Computed values

ZrOsP (space group P-62m), Ta substituting for Zr, 16.7% Ta by LAK => density of states within about 0.4 eV of the Fermi level 0.385 states/eV per atom
ReMoS₂Te₂ (space group Imm2), P replacing S (next to 1 Mo and 2 Re), x_P = 25% by r²SCAN => density of states within about 0.4 eV of the Fermi level 0.509 states/eV per atom